DFT results

compound; space group; case; functional; remark; result
reaction Ni(iPr-amd)* → Ni(CH3CH(CH2)NC(CH3)NCH(CH3)CH3)* + H* on Al/Ni-terminated NiAl(110); -; iPr-amd: N,N'-diisopropylacetamidinate; harmonic transition-state theory on r²SCAN+rVV10//rev-vdW-DF2; "the same calculation in rev-vdW-DF2 missed its lab check on barriers; the barrier may be too low, as DFT didn't follow the whole path"; "log10(k_f/s⁻¹) at 200 °C 6.3; log10(k_f/s⁻¹) at 300 °C 7.4; log10(k_f/s⁻¹) at 400 °C 8.2; log10 of the reverse rate constant in s⁻¹ at 300 °C, per site at unit coverages 9.2"
a-SiO₂ terminated by OH at an areal density of 4.1 nm⁻²; -; "band of the bend of OH bonded to Si (mixed with the Si-O stretch of OH bonded to Si; the 2nd highest in wavenumber of 4 such; one mode per cell) at the reacting site after the step O-H* + O-MoCl4* → (O)2MoCl3* + HCl (earlier: MoCl5 binds at O-H and loses Cl as HCl), slab model with a cell area of 1.5 nm²"; r²SCAN+rVV10; "one small patch, and a learned potential made the glass; the product may have lower forms"; contribution of the assigned motion to the band 46 %
amorphous InGaZnO₄ with a low mass density of 5.24 g cm⁻³; -; "In atom (with a share of the trapped electrons; neighbours O at 2.14, 2.22 and 2.27 Å; nearest metal Zn at 2.80 Å; 3.99 Å from the defect) at interstitial H (charge -1; as a hydroxyl; nearest metals Ga at 2.3 Å, Zn at 2.6 Å, Ga at 2.7 Å, Ga at 3.0 Å and In at 3.6 Å)"; LAK ΔSCF on r²SCAN geometries; "not checked against measurements; a learned potential made the glass; metals trap two of the electrons, and in HSE06 such forms are almost never as stable as charge +1; without the cell's charged background, about 0.2 eV higher per unit of positive charge"; In 3d core-level binding energy shift relative to the In average in the defect-free film -0.21 eV
a-TiO₂ with an OH site density of 4.1 sites/nm²; -; "reaction C4H12NOSi* + H2O → C4H13NOSi + OH* at a full inhibitor layer of bis(dimethylamino)dimethylsilane (bound by SiMe2(NMe2)2 + H* → SiC4H12N* + C2H7N; 2.0 per nm²), 1.46 nm² periodic slab model"; HSE06-D3(BJ)//r²SCAN+rVV10; "r2SCAN+rVV10 missed its lab check on layers' densities and losses; a higher saddle may lie on the way; one patch of a glass that a learned potential made"; "surface reaction barrier starting from the adsorbed state 1.27 eV; apparent activation energy relative to the separated reactants 0.61 eV"
bare α-Al2O3(0001); -; "surface O atom (bonded to H and 3 Al; donating an H bond to O; 0.1 Å below the adsorbate-free surface's top heavy atom) beside reacted hexafluoroacetylacetone (enol) (split into C5HF6O2 (on Al) and H (on O)), coverage 0.73 per nm²"; HSE06 ΔSCF on r²SCAN+rVV10 geometries; "its lab check passed, but had no case like this; other products may be lower"; "oxygen 1s ionisation energy referred to the adsorbate-free surface's vacuum level after calibration against a single measured line 538.09 eV; O 1s chemical shift referenced to the substrate's own O 1s line 2.85 eV"
cubic cobalt silicide (CoSi₂); Fm3̄m; chlorine interstitial; RPBE; "not checked against measurements; a host atom left its site as it relaxed; may depend on the cell's size"; "defect formation energy relative to the lowest-energy Cl site at the Co-rich limit where a native defect becomes spontaneous 2.39 eV; defect formation energy relative to the lowest-energy Cl site at the Si-rich limit where a native defect becomes spontaneous 3.03 eV; formation energy above that of the most favorable Cl site, for chemical potentials at the middle of their allowed range 2.58 eV"
subsurface phosphorus occupying an interstitial position in Ir(111); -; areal phosphorus concentration 1.7 nm⁻², lowest-energy configuration with the atom 2.15–4.3 Å below the surface; rev-vdW-DF2; a host atom moved far off its site; "P height above the topmost atoms of the clean surface -2.67 angstrom; shortest d(P–Ir) 2.19 angstrom; Bader effective charge of P 0.44 e"
Cu2Al3; P-3m1; (11-20) top surface, current along [0001], single crystal with fully diffuse surfaces; r²SCAN + a Boltzmann size-effect model; "not checked against measurements; its bulk resistivity comes from a calculation that missed its lab check"; "ρ(295 K) of a square wire, w = h = 5 nm 40.3 micro-ohm cm; ρ(295 K) of a square wire, w = h = 10 nm 24.3 micro-ohm cm; ρ(295 K) of a square wire, w = h = 20 nm 16.0 micro-ohm cm"
pseudomorphic Co on graphene; -; -; r²SCAN+rVV10; this method missed its lab check on wetting; first-layer binding energy per atom with respect to isolated gas-phase atoms (positive if bound) 3.32 eV
Cu; Fm-3m; P on Cu's site at the coherent twin boundary on (111); r2SCAN meta-GGA; not checked against measurements; E_seg at the site nearest the fault plane, negative for binding -0.083 eV
*CH₂OH → *HCHO + *H on Al₃Ti(110) (Al-terminated); -; -; r²SCAN+rVV10//rev-vdW-DF2; not checked against measurements; reaction energy with each species adsorbed separately -0.32 eV
fluorinated monoclinic HfO2(-111), with 18.3 F per nm²; -; "C atom (bonded to 3 H and Si; one of 2 alike) of intact adsorbed SiMe2(NMe2)2, coverage 0.76 per nm²"; r²SCAN ΔSCF on r²SCAN+rVV10 geometries; "its lab check passed, but had no case like this; the surface is metastable, as it has a lower form; a bond of the surface opens"; carbon 1s ionisation energy referred to the adsorbate-free surface's vacuum level after calibration against a single measured line 292.11 eV
a free-standing (101) film of 8 cation layers cut from polar orthorhombic (Pca21) ZrO2; -; polar axis c, 1×2 cell, with 1 × (OH⁻ added on the positive face and H⁺ added on the negative face) per 74 Å² cell; r²SCAN+rVV10; "not checked against measurements; sensitive to the arrangement of H; the k-mesh can miss a band edge"; "ionization potential E_vac − E_VBM at the positively polarized surface 5.43 eV; IE of the P⁻ face 6.26 eV; EA of the positively polarized surface 2.24 eV; χ (P⁻ surface) 3.07 eV; calculated band gap E_g (counting any surface states) 3.19 eV"
W(OH)F4 adsorbed on W(110); -; -; rev-vdW-DF2; -; "shortest tungsten-tungsten bond from adsorbate to surface 2.69 angstrom; minimum bond length from adsorbed-species fluorine to surface tungsten 2.18 angstrom; minimum bond length from adsorbed-species oxygen to surface tungsten 2.12 angstrom; longest tungsten-fluorine bond length in the adsorbate 2.03 angstrom; d_W–O of the adsorbed species 1.98 angstrom; d_O–H of the adsorbed species 0.97 angstrom"
zinc-blende InAs; F-43m; vacancy on As's site, charge +1, no free-carrier scattering, 1e20 defects/cm³, 300 K, relaxation-time approximation; r²SCAN + T-matrix and Boltzmann transport; "this method missed its lab check on dopants that give free carriers; the defect's scattering is probably a little low; the host's gap nearly or wholly closes in this functional; a lower structure may have been missed; this charge state may not be the stable one"; "phonon frequency at 50% cumulative lattice thermal conductivity 0.71 THz; MFP below which phonons contribute 50% of the lattice thermal conductivity 310 nm"
substitutional Co on Si sites at the CoSi(001)/TiN(111) interface (B20 CoSi, N-terminated TiN); -; TiN strained 1.5% and -2.4% to fit a 6:15 surface-cell match at 0°, antisite density one per 1.15 nm²; r2SCAN meta-GGA; "not checked against measurements; an idealized interface, with no sites tried inside the TiN; the host has moments that may be an artifact; the interface was relaxed in a higher electronic state"; lowest segregation energy, referenced to a substitutional site in bulk CoSi (negative values favour segregation) -1.31 eV